First-principles data

| compound | case | theory | effective number of nearest neighbors of O | average length of bonds to O [Å] |
|---|---|---|---|---|
| ZrO2 + 6.25 at.% Ca + 6.25 at.% Mo (cation basis), orthorhombic Pbca, antipolar | fully relaxed, single Zr28Ca2Mo2O64 SQS | r²SCAN+rVV10 | 3.3 | 2.128 |
| zinc blende Zn0.67Mg0.33O doped with Sc on 12.5% of cation sites, charge-compensated by cation vacancies on 6.25% of cation sites | fully relaxed, single Zn23Mg16Sc6O48 SQS | r²SCAN+rVV10 | 3.7 | 1.970 |
| rock salt ZnO with Li on 8.33% of the cation sites and Y on 8.33% of the cation sites | stress-free, one quasi-random Zn40Li4Y4O48 cell | r²SCAN+rVV10 | 5.8 | 2.142 |
| antipolar orthorhombic (Pbca) Hf0.5Zr0.5O2 doped with 6.25 cat.% Sn | epitaxially strained to the (001) plane of the polar phase at 0% biaxial strain, in its own lowest-energy orientation, single Hf15Zr15Sn2O64 SQS | r²SCAN+rVV10 | 3.5 | 2.138 |
| Pca2₁ HfO2 with Sc on 6.25% and P on 6.25% of the cation sites | fully relaxed, single Hf28Sc2P2O64 SQS | r²SCAN+rVV10 | 3.0 | 2.046 |
| h-BN-like Zn0.67Mg0.33O with 4.17% Ti and 4.17% compensating vacancies on the cation sublattice, constrained to be planar | fully relaxed, single Zn28Mg16Ti2O48 SQS | r²SCAN+rVV10 | 4.4 | 2.018 |
| ZrO2 + 6.25 at.% Sr + 6.25 at.% W (cation basis), orthorhombic Pbca, antipolar | fully relaxed, single Zr28Sr2W2O64 SQS | r²SCAN+rVV10 | 3.2 | 2.131 |
| monoclinic (P21/c) Hf0.75Zr0.25O2 with Mg on 6.25% of the cation sites and compensating vacancies on 3.12% of the O sites | stress-free, one quasi-random Hf23Zr7Mg2O62 cell | r²SCAN+rVV10 | 3.4 | 2.123 |